Calculated properties

Compound & Space group & Theory & Electronic heat capacity coefficient γel (r2SCAN functional) [mJ/(mol K²)] \\
\hline
HfCu4Cd & F-43m & r2SCAN with the coupling to phonons & 1.87 \\